{"formula": "Ta", "sg": "Im3̄m", "case": "substitutional silicon dopant", "xc": "r2SCAN meta-GGA", "Bader charge on Si [e]": -1.13, "Si magnetic moment [μB]": 0.0, "Ω_rel [Å³]": -4.8, "closest Si-Ta contact [angstrom]": 2.85}
{"formula": "O-site Cl dopant in a-InGaZnO₄", "case": "threefold O site in the pristine host, with Ga at 1.82 Å, Zn at 2.01 Å and In at 2.11 Å", "xc": "HSE06 hybrid DFT", "remark": "a learned potential made the glass; not checked against measurements; one site in one model", "V_O filling energy per ½Cl₂ (charge 0 vacant, +1 occupied, ε_F at the CBM, negative if energy is released) [eV]": -1.56, "V_O filling energy per ½Cl₂ (charge +2 vacant, +1 occupied, ε_F at the CBM, negative if energy is released) [eV]": -2.02}
{"formula": "gas-phase reaction MoOCl4 + SiCl(OSiH3)3 → Mo(OSi(OSiH3)3)Cl5", "case": "second reactant: a molecular model of a chloride; surface modeled: silica", "xc": "r²SCAN-D4//ωB97X-D3(BJ)", "remark": "not checked against measurements", "activation enthalpy ΔH‡ at 298 K for the singlet pathway from isolated reactants [kJ mol⁻¹]": 97.7}
{"formula": "Si(NHSiH₃)(NH₂)₂-NHSiH₃ + HF reaction in water (Si–N bond breaking, silicon nitride cluster model)", "case": "plus 3 explicit H2O, etchant conc. 1 M, proceeding associatively", "xc": "ωB97M-V/C-PCM//B3LYP-D4", "remark": "this method missed its lab check", "Gibbs free energy of the reactant complex relative to the separated reactants at 25 °C [kJ mol⁻¹]": 13.0, "ΔG of TS1 for Si-F bond formation at 25 °C with respect to the separate reactants [kJ mol⁻¹]": 20.7, "relative free energy ΔG of the adduct IM1 at 25 °C (separated reactants taken as zero) [kJ mol⁻¹]": -42.2, "Gibbs energy ΔG of the 2nd intermediate (addition complex) relative to the infinitely separated reactants at 25 °C [kJ mol⁻¹]": 27.7, "Int3 adduct free energy vs. free reactants (25 °C) [kJ mol⁻¹]": 0.9, "free energy of the product complex with respect to the isolated reactants at 25 °C [kJ mol⁻¹]": -68.9}
{"formula": "diamond cubic Si", "case": "substitutional erbium dopant, charge state -1, off-center Er, free-carrier scattering neglected", "xc": "PBEsol (partly with r²SCAN force constants) + T-matrix and Boltzmann transport", "remark": "the same calculation in r2SCAN missed its lab check on dopants that give free carriers; from a small supercell, whose images affect the defect strongly; rough, as it relaxed to another structure than r2SCAN's; that move may be an artifact of one k-point; rough, as its distortion may be an artifact of one k-point", "lattice thermal conductivity (LTC) with 1 × 10^17 defects/cm^3 at T = 300 K [W/mK]": 129, "κ_L at 300 K with 1 × 10¹⁸ defects/cm³ [W/mK]": 118, "κ_lat(300 K) at a defect concentration of 1×10¹⁹ cm⁻³ [W/mK]": 78.6, "phonon thermal conductivity at 300 K and a defect density of 1 × 10²⁰ cm⁻³ [W/mK]": 30.6}
{"formula": "8-formula-unit anatase TiO₂ supercell with 1 S substituted for O", "case": "P1 symmetry, relaxed to zero stress", "xc": "r²SCAN+rVV10", "remark": "not checked against measurements; functionals give different space groups", "mean bond distance around Ti [angstrom]": 1.955, "minimum bond length around Ti [angstrom]": 1.833, "effective coordination number (ECoN) of Ti": 5.6, "largest titanium shift from the ideal position [angstrom]": 0.19, "largest oxygen shift from the ideal position [angstrom]": 0.37, "largest sulfur shift from the ideal position [angstrom]": 0.81}
{"formula": "(100)-oriented β-ZrF₄ surface", "case": "reaction Zr(OCH3)4* → Zr vacancy + Zr(OCH3)4(g) at a top Zr atom (originally bonded to 6 F), periodic surface cell, 1.54 nm² in area", "xc": "r²SCAN+rVV10", "remark": "not checked against measurements; a state may be metastable", "etch product desorption energy [eV]": 4.14}
{"formula": "isolated neutral Si–Co atom pair", "case": "lowest-energy state found, with respect to the isolated atoms", "xc": "scalar-relativistic ωB97M-V", "remark": "not checked against measurements", "potential energy of interaction with the atoms 1.1 Å apart [eV]": 32.25, "potential energy of interaction with the atoms 1.2 Å apart [eV]": 19.69, "potential energy of interaction with the atoms 1.3 Å apart [eV]": 11.83, "potential energy of interaction with the atoms 1.4 Å apart [eV]": 6.817, "potential energy of interaction with the atoms 1.5 Å apart [eV]": 3.270, "potential energy of interaction with the atoms 1.6 Å apart [eV]": 0.962}
{"formula": "IrAl", "sg": "Pm-3m", "case": "free-standing 0.57 nm diameter [111] nanowire, 10 atoms per repeat, as Al5Ir5, 300 K, current along the wire", "xc": "r2SCAN meta-GGA", "remark": "not checked against measurements; gapped, so only thermal carriers conduct and the value is very unsure", "ballistic conductance [G₀]": 0.654, "G_ballistic/A [×10¹⁵ S/m²]": 0.196, "Sharvin conductance per unit area relative to the bulk value": 0.635, "CRTA conductivity divided by the bulk value at identical τ": 0.163}
{"formula": "antipolar orthorhombic Pbca HfO₂ with a silicon cation fraction of 6.25%", "case": "-1% biaxial strain relative to the polar phase's (001) plane, lowest-energy orientation for this phase, one Hf₃₀Si₂O₆₄ SQS cell", "xc": "r²SCAN+rVV10", "remark": "not checked against measurements", "smallest pseudocubic lattice constant [angstrom]": 4.938, "intermediate edge length of the pseudocubic cell [angstrom]": 5.043, "long-axis lattice parameter of the pseudocubic cell [angstrom]": 5.217}
{"formula": "O vacancy near the interface of HfO₂/SiO₂ on the (001) surface of Si", "case": "amorphous HfO₂ side of the first SiO₂/HfO₂ boundary, interface 2, depth 2.7 Å, site coordinated to 3 Hf", "xc": "HISS", "remark": "one site in one model; the same calculation in HSE06 missed its lab check", "defect level (+1/0) above E_V of silicon [eV]": 0.95}
{"formula": "reaction SF₅Br(g) + e⁻ → SF₅(g) + Br⁻(g)", "xc": "B2GP-PLYP-D3(BJ)//ωB97X-D3(BJ)", "remark": "not checked against measurements", "0 K thermochemical threshold energy [eV]": -1.46}
{"formula": "amorphous Si₃N₄ with surface densities of 4.3 NH₂ and 4.3 NH per nm²", "case": "reaction N-[C4H8O]* + HfI4 → N-HfI3* + [C4H8O]I* at a full inhibitor layer of butanal (bound by butanal → C4H8O*; 0.9 per nm²), 1.16 nm² surface unit cell, gas-phase pressure of 10 Pa", "xc": "transition-state theory on HSE06-D3(BJ)//r²SCAN+rVV10", "remark": "not checked against measurements; an unconfirmed saddle; its edge-sharing tetrahedra may be unusually reactive; one patch of a glass that a learned potential made; the product can fall back, so it assumes a further step that takes 1 s; the slab has a lower form; with estimated vibrations", "log10(r_net / s⁻¹) per site at 150 °C, competing reactions neglected": -3.3, "log10(r_net / s⁻¹) per site at 250 °C, competing reactions neglected": -2.6, "log10(r_net / s⁻¹) per site at 350 °C, competing reactions neglected": -2.2}
{"formula": "α-quartz SiO2(0001) with 9.7 geminal silanols per nm²", "case": "recoil ejection of H from the surface, outermost H atom with 1 H-O bond to the surface, 7.591 eV recoil along the outward surface normal, 1.44 nm² cell, 0 K, single trajectory", "xc": "r²SCAN molecular dynamics", "outward normal displacement of H at t = 1.43 fs [angstrom]": 0.54, "outward normal displacement of H at t = 2.99 fs [angstrom]": 1.06, "outward normal displacement of H at t = 4.88 fs [angstrom]": 1.55, "outward normal displacement of H at t = 7.6 fs [angstrom]": 2.01, "outward normal displacement of H at t = 12.1 fs [angstrom]": 2.51, "outward normal displacement of H at t = 17.94 fs [angstrom]": 3.02}
{"formula": "gaseous MoBr4", "case": "name: molybdenum tetrabromide", "xc": "binary-encounter-Bethe (BEB) theory on Hartree-Fock orbitals with an ωB97M-V threshold", "remark": "not checked against measurements; its ionization threshold is unsure; Hartree-Fock's electronic state may differ from DFT's", "total ionisation cross section σ_ion for 70 eV electrons [Å²]": 19.0, "total ionisation cross section σ_ion for 100 eV electrons [Å²]": 18.0, "total ionisation cross section σ_ion for 200 eV electrons [Å²]": 13.8, "total ionisation cross section σ_ion for 500 eV electrons [Å²]": 7.83, "total ionisation cross section σ_ion for 1000 eV electrons [Å²]": 4.69}
{"formula": "amorphous 2:1:3 indium-gallium-zinc oxide", "case": "O atom (bonded to 1 In and 3 Zn; 3.97 Å from the defect) at an O vacancy holding one H (charge +1; as H on metal; the missing O was bonded to 2 In and 2 Zn; nearest metals In at 1.9 Å, Zn at 1.9 Å, In at 2.4 Å, Zn at 2.4 Å and Zn at 3.7 Å)", "xc": "HSE06 on r²SCAN geometries", "remark": "such values missed their lab check; a learned potential made the glass", "NQCC C_Q for ¹⁷O [MHz]": -1.67}
{"formula": "non-crystalline ZrO₂", "case": "reaction Zr-O + H2 → Zr-H + H-O of one molecule with one Zr-O bond, at the saddle point for breaking one 2.01 Å bond between the attacked Zr (bonded to 7 O) and the leaving O (bonded to 2 Zr, bond angle 150°), selected for its low transition state", "xc": "r²SCAN+rVV10", "remark": "a learned potential made the glass; other bonds change too; the attacked bond doesn't fully break", "magnitude of the imaginary frequency with all other glass atoms fixed [cm^-1]": 702, "internuclear distance r between the attacked zirconium and the leaving oxygen [angstrom]": 2.16, "distance of the molecule's attacking hydrogen atom from the attacked zirconium atom [angstrom]": 2.23, "distance between the attacking H of the molecule and the transferred H [angstrom]": 0.95, "leaving O–transferred H separation [angstrom]": 1.26}
{"formula": "atomic Si adsorbed on Ni/Si-terminated NiSi(111) precovered with 2.6 Si per nm²", "case": "slab area 1.54 × 10⁻¹⁴ cm² per cell", "xc": "optB88-vdW//rev-vdW-DF2", "remark": "the same calculation in rev-vdW-DF2 missed its lab check on clean surfaces; the clean surface's cell may differ in width", "coverage-induced change in adsorption energy from the clean surface (positive if weaker) [eV]": 0.78}
{"formula": "Mo single atom on suspended monolayer h-BN with a single V_N defect", "case": "activated state for permeation through the membrane", "xc": "r²SCAN+rVV10", "structural deformation energy of the sheet [eV]": 6.27}
{"formula": "NbN", "sg": "Fm3̄m", "case": "fully relaxed (110)[11̄0] shear deformation", "xc": "r2SCAN meta-GGA", "remark": "in r2SCAN the structure is unstable, or nearly so, even before it's strained", "true stress in shear at 1.4% strain [GPa]": 3.84, "true stress in shear at 3.5% strain [GPa]": 9.02, "true stress in shear at 7% strain [GPa]": 16.7, "true stress in shear at 10.5% strain [GPa]": 22.3, "true stress in shear at 14% strain [GPa]": 25.1, "true stress in shear at 17.5% strain [GPa]": 25.7}
{"formula": "bare monoclinic HfO2(001)", "case": "etch step *Hf + *OH + HF(g) → *Hf-F + H2O(g) (HF turning OH into H2O; once the site has reacted with 1 HF), 1.06 nm² cell", "xc": "transition-state theory on r²SCAN+rVV10", "remark": "not checked against measurements; a lower path may exist; the products lie above the transition state; the surface is metastable, as it has a lower form", "log10 r (r in s⁻¹ per free site) from the gas phase at 1 Torr, 250 °C": 4.8, "log10 r (r in s⁻¹ per free site) from the gas phase at 1 Torr, 600 °C": 3.9, "log10 of the unimolecular rate constant in s⁻¹ at 25 °C, adsorbed state to transition state": 2.8, "log10 of the unimolecular rate constant in s⁻¹ at 250 °C, adsorbed state to transition state": 7.1, "log10 of the unimolecular rate constant in s⁻¹ at 600 °C, adsorbed state to transition state": 9.4}
{"formula": "rutile GeO2", "sg": "P42/mnm", "case": "interstitial Na", "xc": "HSE06 hybrid DFT", "nearest-neighbour Na–O distance, charge state +1 [angstrom]": 1.92}
{"formula": "AlH(CH₃)₂Cl* → AlH(CH₃)Cl* + CH₃* on Al-terminated RuAl(100)", "xc": "rev-vdW-DF2", "remark": "a lower path, on which other bonds change too, may exist", "stretched Al-C bond length in the TS geometry (bond breaking) [angstrom]": 3.09, "TS imaginary mode frequency with a frozen slab (absolute value) [cm^-1]": 145, "net adsorbate charge at the transition state from Bader analysis [e]": -1.08, "ZPE difference between transition state and initial state [eV]": -0.04}
{"formula": "O-vacancy defect in a-In-Ga-Zn-O of metal composition In:Ga:Zn = 3:1:2 (atomic)", "case": "sample-averaged, E_F = CBM, ½O₂ reference", "xc": "HISS", "remark": "a learned potential made the glass; not checked against measurements", "sum of the lowest formation energy and the long-range migration barrier, charge +2 [eV]": 4.03}